DFT results

With HSE06, we obtain for Na2HgI4 (space group I-42m, no. 121) a theoretical least direct gap of 2.88 eV and a theoretical band gap with spin-orbit coupling of 2.65 eV.